{"formula": "gaseous BS⁻", "case": "singlet, anion of: boron monosulfide", "xc": "ωB97X-D3(BJ)", "R_B–S [Å]": 1.681}